α-Ge$_{2}$Mo, uniaxial strain ∥ [001]: +1% / PBE / electronic DOS in a window of about ±0.4 eV centered on the Fermi energy 0.159 states/eV per atom / E(ε) − E(0) 1.377 meV per atom / uniaxial stress (+ tensile, − compressive) 2.838 GPa
N$_{2}$SbTh$_{2}$ (space group I4/mmm) / PBEsol / lowest zone-centre optic mode frequency (negative when imaginary) 68.58 cm-1
GeO$_{8}$TiZr$_{2}$ (space group I$\bar{4}$) / WC / m$_{h}$* (harmonic average over directions) 1.964 m₀
CaFe2PAs (space group I4mm) / LAK / electronic DOS in a window of about ±0.2 eV centered on the Fermi energy 0.416 states/eV per atom